First-principles data

We ran DFT-r2SCAN on MnFeCoGe [F-43m] and found that its density of states at the Fermi level is 0.48 per eV per atom.